First-principles data

rev-vdW-DF2 predicts that Ru_ad on free-standing ML 2H-WSe2 (remark: the same atoms are lower as another defect; such values missed their lab check) has a trap level E_t − E_v (+/0) of 0.07 eV, a donor ionization energy (+/0) of 1.53 eV, an absolute (+1/0) transition level (vacuum level = 0) of -5.24 eV, an acceptor ionization energy (0/−) of 1.26 eV, a trap depth E_c − E_t (0/−) of 0.33 eV and an absolute (0/-1) transition level (vacuum level = 0) of -4.05 eV.